1. hexagonal AgErSi (P-62m), (10-10) surface, 6.0 Å thick layer: DFT (PBEsol) surface formation energy 1.55 J/m^2
2. trigonal ordered Cs0.5K0.5CdSb (P-3m1), (11-20) surface, 7.2 Å thick layer: DFT (r2SCAN) surface formation energy 0.40 J/m^2
3. tetragonal PuOF (P4/nmm), (100) surface, 9.8 Å thick layer: rMS-RPBEl (remark: doubtful: it includes the strain energy of another functional's geometry) surface formation energy 0.67 J/m^2
4. La2RhSn4 (Amm2), (110) surface, 4.8 Å film: BEEF-vdW (remark: doubtful: it includes the strain energy of another functional's geometry) surface formation energy 0.83 J/m^2
5. orthorhombic Co2La2Mg (Immm), (010) surface, 5.7 Å thick layer: r2SCAN+rVV10 surface formation energy 0.98 J/m^2
6. tetragonal CdNaPS4 (I-4), (100) surface, 9.6 Å thick layer: DFT (r2SCAN) (remark: doubtful: it includes the strain energy of another functional's geometry) surface formation energy 0.23 J/m^2
7. cubic Ir3Mn (Pm-3m), (111) surface, 4.4 Å thick layer: DFT (r2SCAN) surface formation energy 2.19 J/m^2
8. hexagonal Hf4C2AsTe (P-6m2), (11-20) surface, 6.9 Å thick layer: rev-vdW-DF2 (remark: doubtful: it includes the strain energy of another functional's geometry) surface formation energy 2.12 J/m^2
9. rhombohedral NiPtFe2 (R-3m), (10-10) surface, 5.3 Å thick layer: EAM (force field) surface formation energy 2.30 J/m^2
10. TiPt8 (I4/mmm), (100) surface, 8.3 Å film: hybrid DFT (HSE06) (remark: doubtful: it includes the strain energy of another functional's geometry) surface formation energy 2.31 J/m^2
11. orthorhombic Cd2OS (Cmc2_1), (110) surface, 7.0 Å thick layer: DFT (r2SCAN) (remark: doubtful: the cells may differ in a second way, such as a distortion that only some of them made, so their differences needn't come from the stated change) surface formation energy 0.45 J/m^2
12. cubic InNiLi2 (F-43m), (110) surface, 8.7 Å thick layer: PET-OMat-S (machine-learned potential) surface formation energy 0.89 J/m^2